According to r2SCAN meta-GGA, orthorhombic Ca1 H1 La1 Ni10 (Cmmm) has a maximum magnetic moment on an individual atom of 0.57 μ_B, a magnetisation μ0M of 0.28 T, a magnitude of the spin polarisation of the Fermi-level density of states of 55 % and an energy by which FM order is favored over the best competing order of 5 meV per magnetic atom. At the r2SCAN meta-GGA level, W3FeB4 (Pmm2) shows a maximum magnetic moment on an individual atom of 2.42 μ_B, a magnetisation μ0M of 0.00 T, a magnitude of the spin polarisation of the Fermi-level density of states of 0.0 % and an energy by which FM order is favored over the best competing order of -16 meV per magnetic atom.